DFT results

bare Re(0001), surface Re atom (bonded to 12 Re; 2.1 Å below the surface's top heavy atom; one of 16 alike) by RPBE ΔSCF on r2SCAN+rVV10 geometries -> Re 4f7/2 core-level binding energy relative to E<sub>F</sub> (calibrated against one experimental peak) 40.34 eV, XPS chemical shift of Re 4f7/2 from the substrate component -0.10 eV